DFT results

1. Ag2MnGaSe4 (space group Aem2): hybrid DFT (HSE06) maximum atom-resolved spin moment 4.332 μB
2. MnAgSe2 (space group R3m): hybrid DFT (HSE06) maximum atom-resolved spin moment 4.145 μB